compound	symmetry	case	theory	result
RuOI₂	Immm, No. 71	-	rVV10	electronic density of states near the Fermi level (within about 0.2 eV) 0.514 states/eV per atom; mean magnitude of the group velocity on the Fermi surface 4.984 10⁵ m/s
La₂AlCd	P4/mmm, No. 123	-	r2SCAN	electronic density of states near the Fermi level (within about 0.2 eV) 0.685 states/eV per atom; mean magnitude of the group velocity on the Fermi surface 3.208 10⁵ m/s
MgSiN2	R-3m	on the lattice of MgCN2	SOGGA	electronic density of states near the Fermi level (within about 0.2 eV) 0.090 states/eV per atom
LaCoP	I41md	-	r²SCAN+SOC	electronic density of states near the Fermi level (within about 0.2 eV) 0.989 states/eV per atom